Simulation summary

Within LAK, ordered HfSn₀.₅Si₀.₅O₄ (I4̄m2, No. 119) (+1.5% biaxial strain in the (001) plane) is found to have a theoretical bandgap energy of 4.17 eV. Within DFT (r2SCAN), B7 C1 Cr1 Fe1 (Pm, No. 6) (remark: doubtful: it includes the strain energy of another functional's geometry) is found to have an E_f of 0.01 eV atom⁻¹.